Simulation summary

When YNi2Si2 in I4/mmm, No. 139 (under 2 GPa) is calculated with PBEsol, the density of states within about 0.2 eV of the Fermi energy is 0.601 states/eV per atom. When Hf3Zr2N5 in R-3m, No. 166 (+2% biaxial strain parallel to (0001), zero out-of-plane strain) is calculated with PBE, the density of states within about 0.2 eV of the Fermi energy is 0.343 states/eV per atom and the average in-plane normal stress (+ tensile, − compressive) is 10.80 GPa. We ran r²SCAN on NbSi4C3Ge2 in P3m1, No. 156 (under 12 GPa) and found that its density of states within about 0.2 eV of the Fermi energy is 0.293 states/eV per atom. We ran r²SCAN on SnGeSi in Imm2 (+3% uniaxial strain along [100]) (remark: doubtful) and found that its density of states within about 0.2 eV of the Fermi energy is 0.029 states/eV per atom. When CoNiSi4 in R-3m (-1.5% uniaxial strain along [0001]) is calculated with rev-vdW-DF2, the density of states within about 0.2 eV of the Fermi energy is 0.189 states/eV per atom, the E_strained − E_unstrained is 2.454 meV per atom and the tension-positive uniaxial stress is -4.089 GPa. We ran PW91 on PbZn2PSb in P4mm, No. 99 (under 1 GPa) and found that its density of states within about 0.2 eV of the Fermi energy is 0.392 states/eV per atom. We ran PBEsol on CaTaFe4 in F-43m, No. 216 (+3% (001) biaxial strain) and found that its density of states within about 0.2 eV of the Fermi energy is 0.748 states/eV per atom, its spin polarization near the Fermi level is 11.04 %, its largest local magnetic moment (spin contribution) is 1.768 Bohr magnetons and its average in-plane normal stress (+ tensile, − compressive) is 4.848 GPa. We ran r²SCAN on WCo2 in Fd-3m and found that its density of states within about 0.2 eV of the Fermi energy is 0.994 states/eV per atom, its spin polarization near the Fermi level is -22.52 % and its largest local magnetic moment (spin contribution) is 1.901 Bohr magnetons.